First-principles data

gas-phase reaction CH3N(CH3)CH2CHNCH3 → CH3NCHCH2 + N(CH3)2; a collision-limit estimate on r²SCAN-D4//PBE0-D3(BJ) with Lindemann falloff (remark: not checked against measurements); log10 of an upper bound on the rate constant in s⁻¹ (300 °C, in 100 Pa of N2) -1.2